We ran PBEsol on the Lu-Zn-Ga compound Lu9ZnGa2 (No. 65) (on the lattice of Y9ZnGa2) and found that its near-Fermi-level density of states (DOS, window half-width ≈ 0.4 eV) is 1.076 states/eV per atom.

We ran vdW-DF-cx on the Ta-Nb-Co compound TaNb6Co6 (No. 166) (+1.5% biaxial strain in the (10-10) plane) and found that its near-Fermi-level density of states (DOS, window half-width ≈ 0.4 eV) is 1.138 states/eV per atom.

We ran HSE06+D3(BJ) on the hafnium zirconium niobium sulfide Hf2Zr2NbS10 (No. 156) and found that its near-Fermi-level density of states (DOS, window half-width ≈ 0.4 eV) is 0.129 states/eV per atom.

When Sc4Mn2Fe2Si3Ge (No. 6) (+3% biaxial strain in the (010) plane) is calculated with r2SCAN, the near-Fermi-level density of states (DOS, window half-width ≈ 0.4 eV) is 0.636 states/eV per atom, the degree of spin polarisation around EF is -22.21 %, the maximum spin magnetic moment on a single atom is 3.590 μ_B, the strain-induced change in total energy is 12.62 meV/atom and the average in-plane normal stress (+ tensile, − compressive) is 3.861 GPa.

We ran AM05 on Y6As2SbBi3 (No. 12) (-4.5% uniaxial strain along [100]) and found that its near-Fermi-level density of states (DOS, window half-width ≈ 0.4 eV) is 0.178 states/eV per atom.

We ran r²SCAN+D3(BJ) on NbPtS2TeSe (No. 1) (P1 order with 60% unlike pairs) and found that its near-Fermi-level density of states (DOS, window half-width ≈ 0.4 eV) is 0.468 states/eV per atom and its total energy with respect to the P1 configuration with 80% unlike-atom pairs is 1.146 meV/atom.

We ran HSE06 on the Co-Ni-Ta-V compound Co6NiTa2V2 (No. 156) and found that its near-Fermi-level density of states (DOS, window half-width ≈ 0.4 eV) is 0.415 states/eV per atom.

When the tungsten molybdenum titanium selenide WMo2TiSe8 (No. 156) (+2.4% uniaxial strain along [11-20]) is calculated with GFN1-xTB (tight binding) (remark: doubtful: it relaxed to a cell whose proportions differ from the given one's by over 8%), the near-Fermi-level density of states (DOS, window half-width ≈ 0.4 eV) is 0.342 states/eV per atom, the strain-induced change in total energy is 4.047 meV/atom and the axial stress under uniaxial loading (tensile positive) is 2.669 GPa.

When the silver gallium tin selenide AgGaSnSe4 (No. 74) is calculated with WC (remark: doubtful: the average over energy may be far from the value at the Fermi level itself, and can even change the other way), the near-Fermi-level density of states (DOS, window half-width ≈ 0.4 eV) is 0.278 states/eV per atom.

We ran r²SCAN+SOC on the vanadium molybdenum boride VMo3B4 (No. 36) (Cmc21 order with 40% unlike pairs) and found that its near-Fermi-level density of states (DOS, window half-width ≈ 0.4 eV) is 0.488 states/eV per atom.

When the Nb-V-W compound NbV2W9 (No. 71) (+5.4% shear strain between [010] and [001]) is calculated with r2SCAN, the near-Fermi-level density of states (DOS, window half-width ≈ 0.4 eV) is 0.428 states/eV per atom, the strain-induced change in total energy is 16.22 meV/atom and the σ_shear is 6.129 GPa.

We ran PBEsol on the Pd-Pt-Sn compound Pd5PtSn8 (No. 10) (+3.6% shear strain between [001] and [010]) and found that its near-Fermi-level density of states (DOS, window half-width ≈ 0.4 eV) is 0.355 states/eV per atom, its strain-induced change in total energy is 3.545 meV/atom and its σ_shear is 1.541 GPa.

When Ga4N2PAs (No. 156) (P3m1 order with 20% unlike pairs) is calculated with HSE06, the near-Fermi-level density of states (DOS, window half-width ≈ 0.4 eV) is 0.039 states/eV per atom.

We ran PBEsol on the Zr-V-Al compound Zr2VAl3 (No. 166) (spins alternating (10-10) planes) and found that its near-Fermi-level density of states (DOS, window half-width ≈ 0.4 eV) is 0.902 states/eV per atom, its maximum spin magnetic moment on a single atom is 0.000 μ_B and its total energy referenced to the ferromagnetically initialised calculation is -2.67 meV per V atom.

We ran r2SCAN on Fe3Ir4Si (I4/mmm) and found that its near-Fermi-level density of states (DOS, window half-width ≈ 0.4 eV) is 0.403 states/eV per atom and its maximum spin magnetic moment on a single atom is 3.363 μ_B.

When the chromium niobium hafnium nitride Cr3NbHf2N6 (No. 156) (at 2.5 GPa) is calculated with HSE06, the near-Fermi-level density of states (DOS, window half-width ≈ 0.4 eV) is 0.169 states/eV per atom, the degree of spin polarisation around EF is -33.71 % and the maximum spin magnetic moment on a single atom is 2.677 μ_B.

We ran rVV10 on the lutetium bromide Lu2Br5 (No. 11) (-3% uniaxial strain along [010]) (remark: doubtful: the average over energy may be far from the value at the Fermi level itself, and can even change the other way) and found that its near-Fermi-level density of states (DOS, window half-width ≈ 0.4 eV) is 0.362 states/eV per atom.

When the V-Sn compound VSn4 (No. 121) is calculated with rMS-RPBEl, the near-Fermi-level density of states (DOS, window half-width ≈ 0.4 eV) is 0.456 states/eV per atom.

We ran HISS on niobium disulphide (NbS2) (No. 194) (started as P63/mmc) and found that its near-Fermi-level density of states (DOS, window half-width ≈ 0.4 eV) is 0.488 states/eV per atom.

We ran r²SCAN+rVV10 on BaAg2 (Imma) (on the lattice of BaZn2) and found that its near-Fermi-level density of states (DOS, window half-width ≈ 0.4 eV) is 0.442 states/eV per atom.

When CrRu2MgZn (Pmmn) (+0.75% biaxial strain in the (100) plane) is calculated with HSE06, the near-Fermi-level density of states (DOS, window half-width ≈ 0.4 eV) is 0.301 states/eV per atom, the strain-induced change in total energy is 0.889 meV/atom and the average in-plane normal stress (+ tensile, − compressive) is 1.281 GPa.

We ran PBEsol on the zirconium titanium vanadium nitride ZrTiVN3 (No. 156) and found that its near-Fermi-level density of states (DOS, window half-width ≈ 0.4 eV) is 0.545 states/eV per atom.

When the Pt-Ni-Ag-Cu compound Pt2NiAgCu8 (No. 10) is calculated with LDA, the near-Fermi-level density of states (DOS, window half-width ≈ 0.4 eV) is 0.559 states/eV per atom.

When the La-Al compound La4Al3 (No. 148) is calculated with r2SCAN, the near-Fermi-level density of states (DOS, window half-width ≈ 0.4 eV) is 0.916 states/eV per atom, the Hill shear modulus is 18.54 GPa, the Hill-averaged Young's modulus is 49.04 GPa, the elastic stiffness c11 is 77.68 GPa, the elastic stiffness c12 is 38.35 GPa and the elastic stiffness c13 is 23.26 GPa.